DFT results

Compound; Space group; Functional; Volume [Å³/atom]
Zn8Si; No. 139; r2SCAN; 14.5
Ta6WRh; Pm-3; r2SCAN; 17.3
NbGeSb; No. 129; r2SCAN; 19.1
Ti3Pd4Zn2; C2/m; r2SCAN; 14.9
SnBr2; P63/m; r2SCAN+rVV10; 31.8
Pd4YP2; No. 62; r2SCAN; 16.4
Sc3Co; Pnma; r2SCAN; 20.1
Co2Ca3Te2O12; No. 1; r2SCAN+U; 11.8
In7Ag4Ca3; No. 12; r2SCAN; 24.0
AlKGeSe3; No. 11; r2SCAN+rVV10; 25.2
Cu3PtTi2; No. 70; r2SCAN; 13.8
PuTl2NaI6; No. 146; r2SCAN+rVV10; 42.7
SrLuAuSe3; P21/m; r2SCAN+rVV10; 24.8
Rb2PuHCl6; P-1; r2SCAN+rVV10; 29.1
Ga5IrNi4; No. 123; r2SCAN; 12.3
Al3Zn2Ba; No. 191; r2SCAN; 20.8
TaHg2F6; No. 65; r2SCAN+rVV10; 16.4
Mn6SrO12; No. 12; r2SCAN+U; 10.9
AgBa8O2; No. 15; r2SCAN+rVV10; 50.9
ZnCuIrMg; No. 216; r2SCAN; 13.8
PuTlGeS4; No. 2; r2SCAN+rVV10; 25.2
Ta2Te3Se; No. 187; r2SCAN+rVV10; 26.2
Ga2PtMgCa; No. 44; r2SCAN; 20.1
YBaLiTe3; No. 63; r2SCAN+rVV10; 32.0
Ga2InBa; No. 62; r2SCAN; 27.0
AgTl2LiTe4; No. 82; r2SCAN+rVV10; 34.1
MnAmTeO6; C2/c; r2SCAN+U; 13.2
Pd2MnAs; No. 225; r2SCAN; 15.3
Pu2ScK3S6; No. 12; r2SCAN+rVV10; 25.4
ZnCm6Si2S14; No. 143; r2SCAN; 21.7
InVHfC; No. 187; r2SCAN; 15.5
Pt3Fe2Ti; No. 47; r2SCAN; 14.3